Relaxed structures from a DFT study of the reaction O-H* + SiH4 → O-SiH3* + H2 (first ligand exchange) on hydroxylated monoclinic HfO2(-111), with 2.3 terminal OH and 2.3 bridging OH per nm²

They can include metastable forms, forms that only their symmetry keeps from distorting, and reference structures, such as a clean host or a free molecule. Many lattices were held, and may come from another functional. Learned potentials proposed many of the starting structures, and made any amorphous part.

A slab (16 H, 36 Hf, 78 O and 1 Si atoms), relaxed in r2SCAN+rVV10 with the first 45 atoms held:
131
Lattice="11.8704 0 0 -4.9449 11.0328 0 0 0 27.5" pbc="T T F"
H 5.751 0.775 6.004
H 0.148 4.439 6
H 6.411 8.122 6.001
O 6.536 0.742 6.556
O 0.933 4.409 6.553
O 7.196 8.091 6.554
H 7.313 2.317 6.789
H 1.708 5.995 6.787
H -3.897 9.674 6.787
O 7.827 3.063 7.194
O 2.221 6.74 7.193
O -3.384 10.418 7.194
O 10.59 0.437 7.717
O 4.985 4.115 7.717
O -0.62 7.793 7.717
O 4.18 0.523 7.891
O -1.425 4.201 7.891
O 4.84 7.878 7.891
O 1.743 1.992 8.309
Hf 9.5 2.307 8.263
O 8.008 5.67 8.308
Hf 3.895 5.984 8.263
O 2.403 9.348 8.307
Hf -1.71 9.662 8.263
Hf 6.26 0.164 8.485
O 8.253 0.694 8.528
Hf 3.756 2.563 8.468
Hf 0.655 3.841 8.484
O 2.648 4.372 8.528
Hf -1.849 6.241 8.467
Hf 6.92 7.519 8.484
O -2.957 8.05 8.527
Hf 4.416 9.918 8.467
Hf 0.508 0.409 8.787
Hf 6.774 4.087 8.787
Hf 1.168 7.764 8.787
O 5.817 2.116 9.188
O 0.213 5.793 9.187
O 6.478 9.47 9.187
O -0.556 2.245 9.378
O 5.71 5.923 9.378
O 0.104 9.6 9.378
O 8.502 3.201 9.728
O 2.897 6.879 9.728
O -2.708 10.556 9.728
O 3.699 2.768 10.435
O -1.906 6.446 10.436
O 4.361 10.123 10.435
O 6.611 0.151 10.781
O 1.005 3.829 10.785
O 7.273 7.506 10.785
O 0.207 0.298 10.938
O 6.471 3.976 10.938
O 0.867 7.654 10.939
Hf 5.491 1.979 11.293
Hf -0.118 5.66 11.299
Hf 6.153 9.334 11.293
Hf -0.27 2.28 11.545
Hf 5.997 5.957 11.541
Hf 0.392 9.634 11.542
O 4.224 0.414 11.613
O -1.382 4.09 11.615
O 4.884 7.769 11.613
O 9.624 1.683 11.675
O 4.017 5.362 11.674
O -1.585 9.039 11.68
Hf 8.511 3.494 11.753
Hf 2.906 7.173 11.751
Hf -2.699 10.85 11.751
Hf 8.36 0.118 11.983
Hf 2.753 3.796 11.983
Hf -2.846 7.471 11.991
O 1.766 1.799 12.349
O 2.43 9.154 12.349
O 8.03 5.473 12.352
O 7.235 1.948 12.502
O 1.631 5.627 12.507
O -3.972 9.305 12.505
O 4.546 3.01 12.841
O 5.209 10.364 12.842
O -1.06 6.678 12.851
O -0.282 2.537 13.579
O 5.979 6.214 13.572
O 0.387 9.902 13.57
O 8.799 3.52 13.918
O 3.199 7.207 13.915
O -2.412 10.886 13.916
O 2.422 3.659 14.083
O -3.183 7.336 14.086
O 3.088 11.016 14.081
Hf 1.469 1.683 14.5
Hf 7.722 5.36 14.501
Hf 2.128 9.044 14.501
O 5.592 1.398 14.735
O 6.25 8.751 14.736
Hf 7.587 1.93 14.797
Hf 4.488 3.214 14.806
O -0.016 5.071 14.757
Hf 1.979 5.613 14.787
Hf -1.122 6.894 14.832
Hf -3.623 9.286 14.794
Hf 5.151 10.569 14.807
O 0.239 0.095 14.999
Hf -1.265 3.468 15.045
O 6.501 3.772 15
Hf 5.002 7.151 15.034
O 0.902 7.455 14.962
Hf -0.601 10.829 15.029
O 9.66 1.571 15.409
O 4.045 5.249 15.4
O -1.552 8.936 15.391
O 3.263 1.664 15.567
O -2.367 5.332 15.555
O 3.921 9.019 15.569
O 0.433 2.702 16.087
O 6.676 6.394 16.09
O 1.074 10.07 16.09
H 0.946 3.447 16.494
H 7.197 7.146 16.488
H 1.591 10.822 16.491
O 7.299 1.334 16.723
O 1.695 5.062 16.743
O 7.967 8.677 16.72
H -0.511 6.774 17.06
H 8.093 1.291 17.265
H 2.502 5.025 17.266
H -3.111 8.628 17.262
H -0.893 4.407 17.683
Si -0.857 5.812 18.145
H -2.202 6.192 18.64
H 0.147 5.986 19.215

A slab (14 H, 36 Hf, 78 O and 1 Si atoms), relaxed in r2SCAN+rVV10 with the first 45 atoms held:
129
Lattice="11.8704 0 0 -4.9449 11.0328 0 0 0 27.5" pbc="T T F"
H 5.751 0.775 6.004
H 0.148 4.439 6
H 6.411 8.122 6.001
O 6.536 0.742 6.556
O 0.933 4.409 6.553
O 7.196 8.091 6.554
H 7.313 2.317 6.789
H 1.708 5.995 6.787
H -3.897 9.674 6.787
O 7.827 3.063 7.194
O 2.221 6.74 7.193
O -3.384 10.418 7.194
O 10.59 0.437 7.717
O 4.985 4.115 7.717
O -0.62 7.793 7.717
O 4.18 0.523 7.891
O -1.425 4.201 7.891
O 4.84 7.878 7.891
O 1.743 1.992 8.309
Hf 9.5 2.307 8.263
O 8.008 5.67 8.308
Hf 3.895 5.984 8.263
O 2.403 9.348 8.307
Hf -1.71 9.662 8.263
Hf 6.26 0.164 8.485
O 8.253 0.694 8.528
Hf 3.756 2.563 8.468
Hf 0.655 3.841 8.484
O 2.648 4.372 8.528
Hf -1.849 6.241 8.467
Hf 6.92 7.519 8.484
O -2.957 8.05 8.527
Hf 4.416 9.918 8.467
Hf 0.508 0.409 8.787
Hf 6.774 4.087 8.787
Hf 1.168 7.764 8.787
O 5.817 2.115 9.188
O 0.213 5.793 9.187
O 6.478 9.47 9.187
O -0.555 2.245 9.378
O 5.71 5.923 9.378
O 0.105 9.6 9.378
O 8.502 3.201 9.728
O 2.897 6.879 9.728
O -2.708 10.556 9.728
O 3.703 2.769 10.435
O -1.906 6.453 10.435
O 4.36 10.123 10.437
O 6.615 0.15 10.786
O 1.007 3.831 10.78
O 7.272 7.508 10.79
O 0.206 0.298 10.94
O 6.474 3.975 10.939
O 0.864 7.654 10.938
Hf 5.495 1.978 11.295
Hf -0.116 5.657 11.293
Hf 6.146 9.339 11.303
Hf -0.268 2.281 11.54
Hf 5.997 5.957 11.543
Hf 0.392 9.636 11.543
O 4.224 0.414 11.606
O -1.384 4.092 11.601
O 4.885 7.765 11.619
O 9.628 1.681 11.684
Hf 8.512 3.491 11.75
O 4.02 5.362 11.675
O -1.587 9.039 11.682
Hf -2.698 10.854 11.748
Hf 2.903 7.172 11.751
Hf 8.366 0.111 11.997
Hf 2.755 3.798 11.98
Hf -2.852 7.473 11.991
O 1.77 1.803 12.342
O 8.037 5.474 12.351
O 2.425 9.15 12.353
O 7.239 1.946 12.509
O 1.628 5.627 12.501
O -3.971 9.308 12.511
O 4.55 3.008 12.842
O -1.068 6.678 12.847
O 5.198 10.342 12.858
O -0.269 2.571 13.564
O 5.992 6.207 13.578
O 0.385 9.907 13.571
O 8.8 3.532 13.915
O 3.191 7.195 13.909
O -2.399 10.896 13.911
O 2.431 3.665 14.077
O -3.199 7.333 14.102
O 3.085 11.009 14.096
Hf 1.472 1.701 14.492
Hf 7.741 5.352 14.495
Hf 2.12 9.036 14.505
O 5.592 1.397 14.741
O -0.011 5.075 14.748
Hf 7.589 1.929 14.799
Hf 4.493 3.214 14.807
Hf 1.982 5.606 14.8
Hf -1.117 6.89 14.812
O 6.261 8.744 14.765
Hf -3.602 9.311 14.771
Hf 5.143 10.566 14.848
O 0.233 0.12 14.903
Hf -1.26 3.473 15.034
O 6.508 3.772 15.003
Hf 4.993 7.153 15.019
O 0.899 7.449 14.997
Hf -0.599 10.828 15.04
O -1.553 8.911 15.345
O 9.66 1.582 15.39
O 4.059 5.253 15.4
O 3.262 1.667 15.566
O -2.348 5.336 15.573
O 3.905 8.987 15.559
O 0.417 2.709 16.088
O 6.674 6.374 16.111
O 1.072 10.068 16.093
H 0.935 3.459 16.494
H 1.592 10.818 16.495
H 7.201 7.035 16.587
O 7.31 1.319 16.723
O 1.703 4.999 16.723
O -3.869 9.19 16.786
H 5.705 10.378 17.065
H 8.1 1.273 17.268
H 2.492 4.962 17.272
Si 7.001 9.992 17.761
H 0.633 0.236 18.261
H 6.545 9.139 18.887

A slab (14 H, 36 Hf, 78 O and 1 Si atoms), relaxed in r2SCAN+rVV10 with the first 45 atoms held:
129
Lattice="11.8704 0 0 -4.9449 11.0328 0 0 0 27.5" pbc="T T F"
H 5.751 0.775 6.004
H 0.148 4.439 6
H 6.411 8.122 6.001
O 6.536 0.742 6.556
O 0.933 4.409 6.553
O 7.196 8.091 6.554
H 7.313 2.317 6.789
H 1.708 5.995 6.787
H -3.897 9.674 6.787
O 7.827 3.063 7.194
O 2.221 6.74 7.193
O -3.384 10.418 7.194
O 10.59 0.437 7.717
O 4.985 4.115 7.717
O -0.62 7.793 7.717
O 4.18 0.523 7.891
O -1.425 4.201 7.891
O 4.84 7.878 7.891
O 1.743 1.992 8.309
Hf 9.5 2.307 8.263
O 8.008 5.67 8.308
Hf 3.895 5.984 8.263
O 2.403 9.348 8.307
Hf -1.71 9.662 8.263
Hf 6.26 0.164 8.485
O 8.253 0.694 8.528
Hf 3.756 2.563 8.468
Hf 0.655 3.841 8.484
O 2.648 4.372 8.528
Hf -1.849 6.241 8.467
Hf 6.92 7.519 8.484
O -2.957 8.05 8.527
Hf 4.416 9.918 8.467
Hf 0.508 0.409 8.787
Hf 6.774 4.087 8.787
Hf 1.168 7.764 8.787
O 5.817 2.115 9.188
O 0.213 5.793 9.187
O 6.478 9.47 9.187
O -0.555 2.245 9.378
O 5.71 5.923 9.378
O 0.105 9.6 9.378
O 8.502 3.201 9.728
O 2.897 6.879 9.728
O -2.708 10.556 9.728
O 3.704 2.772 10.434
O -1.905 6.457 10.436
O 4.362 10.126 10.436
O 6.616 0.149 10.786
O 1.007 3.833 10.779
O 7.274 7.51 10.789
O 0.206 0.297 10.942
O 6.474 3.977 10.94
O 0.864 7.655 10.938
Hf 5.494 1.978 11.294
Hf -0.117 5.659 11.292
Hf 6.148 9.337 11.301
Hf -0.267 2.283 11.539
Hf 5.997 5.96 11.544
Hf 0.391 9.637 11.544
O 4.223 0.414 11.6
O -1.386 4.092 11.592
O 4.884 7.765 11.607
O 9.631 1.678 11.693
Hf 8.513 3.491 11.748
O 4.022 5.363 11.681
O -1.588 9.04 11.685
Hf -2.699 10.854 11.75
Hf 2.904 7.173 11.751
Hf 8.366 0.108 11.995
Hf 2.755 3.8 11.979
Hf -2.853 7.475 11.994
O 1.772 1.805 12.338
O 8.035 5.476 12.349
O 2.425 9.149 12.353
O 7.24 1.947 12.506
O 1.627 5.629 12.502
O -3.974 9.307 12.518
O 4.548 3.005 12.84
O -1.069 6.676 12.848
O 5.19 10.317 12.86
O -0.26 2.595 13.558
O 5.998 6.237 13.581
O 0.387 9.913 13.572
O 8.806 3.536 13.911
O 3.2 7.197 13.912
O -2.388 10.901 13.909
O 2.435 3.67 14.075
O -3.197 7.34 14.108
O 3.086 11.013 14.093
Hf 1.475 1.705 14.486
Hf 7.746 5.354 14.489
Hf 2.123 9.04 14.504
O 5.595 1.399 14.742
O 0.227 0.13 14.84
Hf 7.591 1.932 14.791
Hf 4.495 3.215 14.805
O -0.008 5.08 14.757
Hf 1.985 5.609 14.8
Hf -1.114 6.894 14.813
O 6.275 8.751 14.845
Hf -3.592 9.326 14.781
Hf 5.143 10.576 14.844
Hf -1.256 3.478 15.033
O 6.508 3.773 14.98
Hf 4.993 7.153 15.038
O 0.903 7.452 14.994
Hf -0.596 10.832 15.045
O -1.545 8.912 15.345
O 9.662 1.586 15.384
O 4.061 5.256 15.405
O 3.265 1.671 15.565
O -2.349 5.339 15.574
O 3.903 8.994 15.558
O 0.417 2.703 16.088
O 6.671 6.324 16.109
O 1.079 10.071 16.094
H 0.937 3.452 16.494
H 1.599 10.822 16.494
O 7.314 1.331 16.719
O 1.708 4.995 16.723
H 7.191 6.923 16.66
O -3.809 9.316 16.804
H 5.766 10.542 17.035
H 8.106 1.288 17.264
H 2.499 4.953 17.269
Si 6.778 9.641 17.716
H 5.997 8.412 18.037
H 7.122 10.356 18.965

A slab (14 H, 36 Hf, 78 O and 1 Si atoms), relaxed in r2SCAN+rVV10 with the first 45 atoms held:
129
Lattice="11.8704 0 0 -4.9449 11.0328 0 0 0 27.5" pbc="T T F"
H 5.751 0.775 6.004
H 0.148 4.439 6
H 6.411 8.122 6.001
O 6.536 0.742 6.556
O 0.933 4.409 6.553
O 7.196 8.091 6.554
H 7.313 2.317 6.789
H 1.708 5.995 6.787
H -3.897 9.674 6.787
O 7.827 3.063 7.194
O 2.221 6.74 7.193
O -3.384 10.418 7.194
O 10.59 0.437 7.717
O 4.985 4.115 7.717
O -0.62 7.793 7.717
O 4.18 0.523 7.891
O -1.425 4.201 7.891
O 4.84 7.878 7.891
O 1.743 1.992 8.309
Hf 9.5 2.307 8.263
O 8.008 5.67 8.308
Hf 3.895 5.984 8.263
O 2.403 9.348 8.307
Hf -1.71 9.662 8.263
Hf 6.26 0.164 8.485
O 8.253 0.694 8.528
Hf 3.756 2.563 8.468
Hf 0.655 3.841 8.484
O 2.648 4.372 8.528
Hf -1.849 6.241 8.467
Hf 6.92 7.519 8.484
O -2.957 8.05 8.527
Hf 4.416 9.918 8.467
Hf 0.508 0.409 8.787
Hf 6.774 4.087 8.787
Hf 1.168 7.764 8.787
O 5.817 2.115 9.188
O 0.213 5.793 9.187
O 6.478 9.47 9.187
O -0.555 2.245 9.378
O 5.71 5.923 9.378
O 0.105 9.6 9.378
O 8.502 3.201 9.728
O 2.897 6.879 9.728
O -2.708 10.556 9.728
O 3.706 2.775 10.434
O -1.904 6.463 10.436
O 4.364 10.132 10.435
O 6.618 0.149 10.788
O 1.009 3.835 10.778
O 7.276 7.51 10.787
O 0.205 0.298 10.944
O 6.475 3.978 10.939
O 0.864 7.655 10.938
Hf 5.495 1.977 11.293
Hf -0.117 5.66 11.292
Hf 6.149 9.337 11.3
Hf -0.265 2.284 11.538
Hf 5.998 5.963 11.538
Hf 0.391 9.638 11.547
O 4.223 0.415 11.598
O -1.389 4.093 11.583
O 4.88 7.764 11.591
O 9.633 1.676 11.704
Hf 8.513 3.491 11.748
O 4.025 5.364 11.685
O -1.586 9.041 11.688
Hf 2.904 7.173 11.751
Hf -2.7 10.853 11.752
Hf 8.366 0.105 11.998
Hf 2.756 3.802 11.978
Hf -2.853 7.478 11.998
O 1.775 1.807 12.336
O 8.037 5.478 12.345
O 2.424 9.147 12.356
O 7.238 1.947 12.509
O 1.627 5.629 12.503
O -3.973 9.304 12.515
O 4.555 3.008 12.84
O -1.072 6.673 12.853
O 5.178 10.29 12.864
O -0.252 2.621 13.549
O 6.014 6.271 13.569
O 0.391 9.921 13.575
O 8.795 3.543 13.909
O 3.207 7.192 13.913
O -2.381 10.902 13.911
O 2.445 3.676 14.076
O -3.199 7.339 14.118
O 3.086 11.016 14.097
Hf 1.474 1.708 14.48
Hf 7.755 5.367 14.482
Hf 2.125 9.041 14.507
O 5.597 1.403 14.749
O 0.211 0.143 14.763
Hf 7.593 1.935 14.793
Hf 4.495 3.211 14.804
O -0.001 5.082 14.764
Hf 1.987 5.61 14.807
Hf -1.113 6.892 14.818
Hf -3.586 9.336 14.796
Hf 5.146 10.579 14.848
O 6.299 8.747 14.897
Hf -1.255 3.482 15.028
O 6.513 3.78 15.021
Hf 4.996 7.161 15.031
O 0.909 7.452 14.998
Hf -0.596 10.831 15.051
O -1.531 8.904 15.337
O 9.663 1.591 15.374
O 4.068 5.258 15.43
O 3.266 1.677 15.563
O -2.343 5.327 15.569
O 3.905 8.995 15.555
O 0.413 2.696 16.084
O 6.641 6.304 16.118
O 1.084 10.073 16.098
H 0.933 3.444 16.492
H 1.603 10.823 16.498
O 7.324 1.34 16.727
O 1.705 4.979 16.726
H 6.416 5.609 16.747
O -3.723 9.584 16.792
H 5.756 10.585 17.012
H 8.125 1.28 17.257
H 2.494 4.927 17.272
Si 6.846 9.785 17.711
H 6.168 8.516 18.072
H -4.742 10.58 18.928

A slab (14 H, 36 Hf, 78 O and 1 Si atoms), relaxed in r2SCAN+rVV10 with the first 45 atoms held:
129
Lattice="11.8704 0 0 -4.9449 11.0328 0 0 0 27.5" pbc="T T F"
H 5.751 0.775 6.004
H 0.148 4.439 6
H 6.411 8.122 6.001
O 6.536 0.742 6.556
O 0.933 4.409 6.553
O 7.196 8.091 6.554
H 7.313 2.317 6.789
H 1.708 5.995 6.787
H -3.897 9.674 6.787
O 7.827 3.063 7.194
O 2.221 6.74 7.193
O -3.384 10.418 7.194
O 10.59 0.437 7.717
O 4.985 4.115 7.717
O -0.62 7.793 7.717
O 4.18 0.523 7.891
O -1.425 4.201 7.891
O 4.84 7.878 7.891
O 1.743 1.992 8.309
Hf 9.5 2.307 8.263
O 8.008 5.67 8.308
Hf 3.895 5.984 8.263
O 2.403 9.348 8.307
Hf -1.71 9.662 8.263
Hf 6.26 0.164 8.485
O 8.253 0.694 8.528
Hf 3.756 2.563 8.468
Hf 0.655 3.841 8.484
O 2.648 4.372 8.528
Hf -1.849 6.241 8.467
Hf 6.92 7.519 8.484
O -2.957 8.05 8.527
Hf 4.416 9.918 8.467
Hf 0.508 0.409 8.787
Hf 6.774 4.087 8.787
Hf 1.168 7.764 8.787
O 5.817 2.115 9.188
O 0.213 5.793 9.187
O 6.478 9.47 9.187
O -0.555 2.245 9.378
O 5.71 5.923 9.378
O 0.105 9.6 9.378
O 8.502 3.201 9.728
O 2.897 6.879 9.728
O -2.708 10.556 9.728
O 3.699 2.771 10.434
O -1.905 6.448 10.439
O 4.364 10.121 10.437
O 6.612 0.149 10.78
O 1.003 3.833 10.783
O 7.276 7.51 10.79
O 0.208 0.294 10.941
O 6.47 3.976 10.937
O 0.864 7.654 10.939
Hf 5.49 1.98 11.292
Hf -0.119 5.66 11.301
Hf 6.153 9.333 11.295
Hf -0.269 2.28 11.541
Hf 5.997 5.958 11.541
Hf 0.392 9.635 11.541
O 4.22 0.416 11.605
O -1.382 4.089 11.618
O 4.885 7.77 11.614
O 9.625 1.678 11.674
O 4.019 5.365 11.677
O -1.588 9.041 11.688
Hf 8.51 3.489 11.751
Hf 2.904 7.173 11.752
Hf -2.699 10.857 11.751
Hf 8.359 0.114 11.986
Hf 2.751 3.799 11.982
Hf -2.842 7.466 12
O 1.764 1.807 12.343
O 2.432 9.151 12.35
O 8.03 5.47 12.351
O 7.235 1.944 12.497
O 1.629 5.629 12.505
O -3.973 9.303 12.525
O 4.544 3.013 12.838
O -1.064 6.674 12.861
O 5.213 10.355 12.851
O -0.283 2.527 13.575
O 5.984 6.225 13.571
O 0.405 9.928 13.56
O 8.793 3.51 13.908
O 3.188 7.209 13.919
O -2.426 10.916 13.908
O 2.421 3.662 14.08
O -3.192 7.321 14.099
O 3.089 11.015 14.082
Hf 1.463 1.695 14.507
Hf 7.728 5.351 14.498
Hf 2.118 9.044 14.507
O 5.593 1.41 14.719
Hf 7.587 1.929 14.793
Hf 4.488 3.221 14.803
O -0.017 5.07 14.75
Hf 1.975 5.611 14.799
Hf -1.124 6.88 14.848
O 6.26 8.753 14.786
Hf -3.617 9.295 14.769
Hf 5.149 10.569 14.816
O 0.246 0.09 15.025
Hf -1.269 3.464 15.037
O 6.5 3.775 14.997
Hf 4.995 7.148 15.031
O 0.894 7.454 15.001
Hf -0.6 10.851 15.017
O -1.532 8.958 15.274
O 9.659 1.567 15.406
O 4.051 5.255 15.396
O 3.264 1.675 15.565
O -2.361 5.297 15.555
O 3.915 9.021 15.566
O 0.413 2.718 16.093
O 6.668 6.377 16.096
O 1.062 10.083 16.084
H 0.928 3.473 16.494
H 7.191 7.118 16.484
H 1.578 10.831 16.495
O 7.293 1.337 16.718
O 1.699 5.005 16.722
O -3.707 8.629 16.721
H -1.524 7.258 17.215
H 8.074 1.3 17.278
H 2.485 4.963 17.275
Si -2.459 8.335 17.723
H -1.63 9.531 18.018
H -2.986 7.781 18.996

A slab (16 H, 36 Hf, 78 O and 1 Si atoms), relaxed in r2SCAN+rVV10 with the first 45 atoms held:
131
Lattice="11.8704 0 0 -4.9449 11.0328 0 0 0 27.5" pbc="T T F"
H 5.751 0.775 6.004
H 0.148 4.439 6
H 6.411 8.122 6.001
O 6.536 0.742 6.556
O 0.933 4.409 6.553
O 7.196 8.091 6.554
H 7.313 2.317 6.789
H 1.708 5.995 6.787
H -3.897 9.674 6.787
O 7.827 3.063 7.194
O 2.221 6.74 7.193
O -3.384 10.418 7.194
O 10.59 0.437 7.717
O 4.985 4.115 7.717
O -0.62 7.793 7.717
O 4.18 0.523 7.891
O -1.425 4.201 7.891
O 4.84 7.878 7.891
O 1.743 1.992 8.309
Hf 9.5 2.307 8.263
O 8.008 5.67 8.308
Hf 3.895 5.984 8.263
O 2.403 9.348 8.307
Hf -1.71 9.662 8.263
Hf 6.26 0.164 8.485
O 8.253 0.694 8.528
Hf 3.756 2.563 8.468
Hf 0.655 3.841 8.484
O 2.648 4.372 8.528
Hf -1.849 6.241 8.467
Hf 6.92 7.519 8.484
O -2.957 8.05 8.527
Hf 4.416 9.918 8.467
Hf 0.508 0.409 8.787
Hf 6.774 4.087 8.787
Hf 1.168 7.764 8.787
O 5.817 2.115 9.188
O 0.213 5.793 9.187
O 6.478 9.47 9.187
O -0.555 2.245 9.378
O 5.71 5.923 9.378
O 0.105 9.6 9.378
O 8.502 3.201 9.728
O 2.897 6.879 9.728
O -2.708 10.556 9.728
O 3.7 2.772 10.43
O -1.905 6.457 10.44
O 4.368 10.126 10.434
O 6.609 0.145 10.785
O 1.005 3.834 10.78
O 7.285 7.514 10.797
O 0.211 0.293 10.943
O 6.472 3.981 10.935
O 0.861 7.658 10.947
Hf 5.493 1.981 11.288
Hf -0.12 5.662 11.307
Hf 6.152 9.331 11.284
Hf -0.266 2.281 11.535
Hf 5.997 5.965 11.537
O 4.221 0.416 11.6
O -1.385 4.084 11.594
O 4.882 7.771 11.584
Hf 0.387 9.639 11.583
O 9.632 1.668 11.68
Hf 8.513 3.483 11.747
O 4.025 5.371 11.682
O -1.595 9.037 11.705
Hf -2.685 10.863 11.746
Hf 2.9 7.18 11.752
Hf 8.356 0.112 11.98
Hf 2.754 3.809 11.971
Hf -2.829 7.451 12.011
O 1.777 1.806 12.339
O 2.427 9.16 12.349
O 8.032 5.467 12.353
O 7.23 1.942 12.487
O 1.629 5.636 12.5
O -3.976 9.309 12.535
O 4.547 3.014 12.828
O -1.085 6.635 12.879
O 5.207 10.31 12.855
O -0.265 2.556 13.558
O 6.01 6.293 13.568
O 0.367 9.911 13.606
O 8.804 3.482 13.886
O 3.211 7.207 13.907
O -2.378 10.918 13.932
O 8.047 0.004 14.07
O 2.433 3.69 14.059
O -3.179 7.333 14.138
Hf 1.481 1.718 14.491
Hf 7.743 5.342 14.479
Hf 2.096 9.052 14.496
Hf -3.618 9.342 14.688
O 5.597 1.45 14.759
Hf 7.593 1.936 14.789
Hf 4.494 3.258 14.788
O 0 5.05 14.778
Hf 1.989 5.62 14.801
Hf 5.141 10.579 14.81
O 0.237 0.124 14.926
O 6.506 3.796 14.947
Hf -1.117 6.804 14.904
O 6.307 8.783 14.933
Hf -1.263 3.433 15.039
Hf 4.997 7.162 15.037
O 0.902 7.437 14.984
Hf -0.592 10.933 15.15
O -1.519 8.913 15.33
O 9.676 1.556 15.413
O 4.074 5.285 15.402
O 3.264 1.747 15.547
O 9.503 5.214 15.536
O 3.925 9.017 15.542
O 1.195 10.153 16.03
O 0.428 2.704 16.089
O 6.682 6.332 16.106
H 0.945 3.461 16.488
H 1.686 10.863 16.514
H 7.249 6.936 16.605
O 7.334 1.445 16.741
O 1.732 4.971 16.711
O -3.406 9.14 16.763
H -1.834 7.233 16.921
H -1.282 10.473 17.017
Si -1.56 8.795 17.169
H 8.127 1.438 17.285
H 2.508 4.946 17.278
H -0.098 8.549 17.344
H -3.931 9.422 17.516
H -1.969 8.864 18.615

A slab (16 H, 36 Hf, 78 O and 1 Si atoms), relaxed in r2SCAN+rVV10 with the first 45 atoms held:
131
Lattice="11.8704 0 0 -4.9449 11.0328 0 0 0 27.5" pbc="T T F"
H 5.751 0.775 6.004
H 0.148 4.439 6
H 6.411 8.122 6.001
O 6.536 0.742 6.556
O 0.933 4.409 6.553
O 7.196 8.091 6.554
H 7.313 2.317 6.789
H 1.708 5.995 6.787
H -3.897 9.674 6.787
O 7.827 3.063 7.194
O 2.221 6.74 7.193
O -3.384 10.418 7.194
O 10.59 0.437 7.717
O 4.985 4.115 7.717
O -0.62 7.793 7.717
O 4.18 0.523 7.891
O -1.425 4.201 7.891
O 4.84 7.878 7.891
O 1.743 1.992 8.309
Hf 9.5 2.307 8.263
O 8.008 5.67 8.308
Hf 3.895 5.984 8.263
O 2.403 9.348 8.307
Hf -1.71 9.662 8.263
Hf 6.26 0.164 8.485
O 8.253 0.694 8.528
Hf 3.756 2.563 8.468
Hf 0.655 3.841 8.484
O 2.648 4.372 8.528
Hf -1.849 6.241 8.467
Hf 6.92 7.519 8.484
O -2.957 8.05 8.527
Hf 4.416 9.918 8.467
Hf 0.508 0.409 8.787
Hf 6.774 4.087 8.787
Hf 1.168 7.764 8.787
O 5.817 2.115 9.188
O 0.213 5.793 9.187
O 6.478 9.47 9.187
O -0.555 2.245 9.378
O 5.71 5.923 9.378
O 0.105 9.6 9.378
O 8.502 3.201 9.728
O 2.897 6.879 9.728
O -2.708 10.556 9.728
O 3.698 2.758 10.429
O -1.908 6.452 10.437
O 4.368 10.132 10.433
O 6.602 0.142 10.794
O 1.008 3.829 10.775
O 7.286 7.518 10.799
O 0.209 0.291 10.944
O 6.474 3.983 10.935
O 0.861 7.66 10.944
Hf 5.495 1.978 11.289
Hf -0.116 5.659 11.294
Hf 6.149 9.335 11.284
Hf -0.266 2.28 11.534
Hf 5.998 5.967 11.537
O 4.226 0.411 11.636
O -1.385 4.084 11.585
O 4.882 7.77 11.574
Hf 0.379 9.632 11.607
O 9.634 1.668 11.689
Hf 8.514 3.484 11.748
O 4.029 5.372 11.682
Hf 2.9 7.184 11.748
O -1.607 9.035 11.688
Hf -2.685 10.857 11.752
Hf 8.35 0.114 11.981
Hf 2.758 3.811 11.96
Hf -2.833 7.453 12.008
O 1.779 1.797 12.341
O 2.426 9.166 12.346
O 8.033 5.468 12.352
O 7.233 1.947 12.487
O 1.631 5.64 12.487
O -3.986 9.318 12.547
O 4.553 3.018 12.819
O -1.069 6.643 12.856
O 5.187 10.288 12.858
O -0.263 2.581 13.551
O 6.023 6.316 13.571
O 0.317 9.8 13.642
O 8.813 3.498 13.897
O 3.221 7.201 13.9
O 2.435 3.702 14.034
O -2.373 10.887 13.962
O 8.032 0.005 14.074
O -3.167 7.353 14.123
Hf 1.479 1.721 14.481
Hf 7.754 5.355 14.478
Hf 2.091 9.038 14.489
Hf -3.651 9.369 14.699
O 5.603 1.454 14.78
Hf 7.596 1.941 14.81
Hf 4.5 3.27 14.775
O 0.013 5.032 14.758
Hf 2.006 5.61 14.793
Hf 5.119 10.583 14.808
O 0.201 0.144 14.852
O 6.515 3.803 14.924
Hf -1.071 6.781 14.868
Hf -1.259 3.434 15.039
Hf 4.998 7.164 15.043
O 0.916 7.412 14.981
O 6.307 8.794 14.99
Hf -0.595 10.978 15.199
O 9.679 1.556 15.407
O 4.076 5.288 15.403
O 3.253 1.793 15.506
O -2.35 5.254 15.548
O -1.659 8.82 15.537
O 3.922 9.006 15.542
O 1.198 10.08 16.034
O 0.426 2.691 16.087
O 6.668 6.306 16.101
H 0.952 3.444 16.485
H 1.645 10.735 16.606
O 1.74 4.946 16.7
H 7.236 6.792 16.718
O 7.356 1.492 16.761
O -3.416 9.586 16.826
H -0.917 7.248 16.998
H -0.982 10.836 17.004
Si -2.02 8.408 17.167
H 8.146 1.492 17.308
H 2.523 4.898 17.256
H -3.047 7.334 17.419
H -4.039 9.84 17.511
H -1.496 8.977 18.415
